PBEsol+SOC run on CmPd2 (Fd-3m) (remark: not the ground state) finished: magnetic moment = 2.2 μB/atom
PBEsol run on Ta5VCN2 (P3m1) finished: formation energy = -0.8 eV/atom
PET-OMAD-S (machine-learned potential) run on Ti4GaSn (P-6m2) finished: bulk modulus = 123 GPa
LDA run on Mg2V2O7 (C2/m), ε_biax = -1.5% in the (100) plane finished: energy relative to the unstrained cell = 2.894 meV/atom, mean in-plane stress, positive in tension = -2.564 GPa
r²SCAN run on GaPSSe3 (P1), ε_biax = +0.5% in the (001) plane finished: static dielectric constant = 9
r²SCAN run on NiPtCu8 (P4/m), ε_biax = +1.6% in the (001) plane finished: lowest optical phonon at the zone centre (negative if imaginary) = 109.0 cm⁻¹
r²SCAN run on MgGdPtGe2 (I-4m2) finished: bulk modulus = 106 GPa
WC run on PbCd3S2Te2 (P3m1), lattice fixed to that of HgCd3S2Te2 finished: theoretical smallest direct gap = 0.661 eV
PBEsol run on Na2ThAu2Se4 (C2/m) finished: lowest optical phonon at the zone centre (negative if imaginary) = 29.00 cm⁻¹
r²SCAN run on GaBiTe2 (R-3m) finished: volume = 31 Å³/atom
r²SCAN run on TaSn (I4/mmm) finished: resistivity times mean free path, ρλ (in the basal plane) = 12.16 10⁻¹⁶ Ω m², resistivity times mean free path, ρλ (along c) = 25.50 10⁻¹⁶ Ω m²
SevenNet-0 (machine-learned potential) run on Hf6PtAl2 (P-62m), ε_biax = -2% in the (11-20) plane finished: energy relative to the unstrained cell = 3.928 meV/atom, mean in-plane stress, positive in tension = -1.649 GPa